Computed values

## B3N2P [C222]
DFT-r2SCAN results
lowest optical-branch frequency at the BZ center (negative for an imaginary mode): 367.9 cm-1
lattice thermal conductivity (κ_xx + κ_yy + κ_zz)/3 at 300 K: 78.09 W/mK
isotopically pure lattice thermal conductivity κ_pure at 300 K, averaged over x, y and z: 82.43 W/mK

## Cs2I4S [I4/mmm]
r2SCAN+D4 results
effective mass of electrons: 0.59 mₑ